Q: What does DFT (r2SCAN) give for neutral C_{i} in Hf2Ta2C3N (space group Pmmm) (32-atom cell)?
A: The largest shift of a host atom is 0.757 Å.

Q: What does hybrid DFT (HSE06) give for a neutral P interstitial in CaTiP2O8 (space group C2/m) (36-atom cell)?
A: The largest shift of a host atom is 0.583 Å.

Q: What does DFT (r2SCAN) give for neutral F_{i} in InAlPAs (space group I212121) (32-atom cell)?
A: The largest shift of a host atom is 0.453 Å.

Task: estimate the DFT (r2SCAN) result for neutral Sn_{i} in Hf3Zr3MnSn2 (space group P31m) (27-atom cell).
Answer: largest shift of a host atom 0.806 Å

Task: estimate the DFT (r2SCAN) result for neutral Va_{Si} (site 5 of 5) in SnSi5C4Ge2 (space group Pmm2) (48-atom cell).
Answer: largest shift of a host atom 1.888 Å

Q: What does DFT (r2SCAN) give for neutral P_{i} in Y8Ge3PS4 (space group R-3m) (32-atom cell)?
A: The largest shift of a host atom is 0.452 Å.

Q: What does DFT (r2SCAN) give for neutral B_{i} in Ca3Ir4Ge4 (space group I-43m) (33-atom cell)?
A: The largest shift of a host atom is 0.847 Å.

Task: estimate the DFT (r2SCAN) result for neutral Tl_{i} in TlAlMo2O8 (space group P-3m1) (36-atom cell).
Answer: largest shift of a host atom 0.100 Å

Task: estimate the DFT (r2SCAN) result for neutral Va_{O} (3-fold site) in BiTaO4 (space group Pnc2) (24-atom cell).
Answer: largest shift of a host atom 0.427 Å

Q: What does DFT (r2SCAN) give for a neutral Ir-on-Mn antisite in Nb2Mn3Ir (space group P63/mmc) (36-atom cell)?
A: The largest shift of a host atom is 0.147 Å.

Task: estimate the DFT (r2SCAN) result for neutral O_{i} in Ir4Rh (space group R-3m) (35-atom cell).
Answer: largest shift of a host atom 0.259 Å

Q: What does DFT (r2SCAN) give for neutral Ba_{i} in Ba2Pt3Ga (space group Pmm2) (24-atom cell)?
A: The largest shift of a host atom is 0.904 Å.

Q: What does DFT (r2SCAN) give for a neutral C interstitial in Tc2P3 (space group C2/m) (30-atom cell)?
A: The largest shift of a host atom is 0.501 Å.

Task: estimate the hybrid DFT (HSE06) result for neutral Cu_{i} in La2BiFeO6 (space group R3) (30-atom cell).
Answer: largest shift of a host atom 0.435 Å

Task: estimate the DFT (r2SCAN) result for neutral Bi_{i} in Au3InSnBi (space group R3) (24-atom cell) (remark: doubtful: the cells may differ in a second way, such as a distortion that only some of them made, so their differences needn't come from the stated change).
Answer: largest shift of a host atom 2.777 Å

Q: What does DFT (r2SCAN) give for neutral N_{i} in Sr4Ca3Au2 (space group C2/m) (27-atom cell)?
A: The largest shift of a host atom is 0.537 Å.

Q: What does hybrid DFT (HSE06) give for neutral Sn_{i} in SnGe2SiSe8 (space group P-4) (48-atom cell)?
A: The largest shift of a host atom is 1.964 Å.

Q: What does DFT (r2SCAN) give for neutral Va_{Al} (next to 8 Al and 4 Ti) in TiMoAl4 (space group I-4m2) (48-atom cell) (remark: doubtful: the cells may differ in a second way, such as a distortion that only some of them made, so their differences needn't come from the stated change)?
A: The largest shift of a host atom is 0.129 Å.

Task: estimate the DFT (r2SCAN) result for neutral H_{i} in CsCuF3 (space group I4/mcm) (30-atom cell).
Answer: largest shift of a host atom 0.667 Å

Q: What does hybrid DFT (HSE06) give for neutral O_{i} in Zn6SSe5 (space group Pmm2) (24-atom cell)?
A: The largest shift of a host atom is 0.684 Å.

Task: estimate the DFT-PBEsol result for neutral Rh_{i} in hexagonal close-packed Rh (36-atom cell).
Answer: largest shift of a host atom 1.077 Å

Task: estimate the DFT (r2SCAN) result for neutral Va_{Ga} (site 1 of 2) in Ga2NAs (space group Pmc21) (32-atom cell).
Answer: largest shift of a host atom 0.478 Å

Q: What does DFT (r2SCAN) give for neutral F_{i} in InMnVF6 (space group P312) (27-atom cell)?
A: The largest shift of a host atom is 0.845 Å.

Task: estimate the DFT (r2SCAN) result for neutral He_{i} in MnPd3 (space group P63/mmc) (24-atom cell).
Answer: largest shift of a host atom 0.344 Å